Computed values

Crystal	System	Method	min. d(B–Ti), adsorbate B to surface Ti [Å]
B2H6 adsorbed on the clean Ti(0001) surface	coverage 0.84 per nm², reacted: split into BH2 (on Ti), BH3 (on Ti) and H (on Ti), 3 B-H bonds opened	vdW-DF2	2.24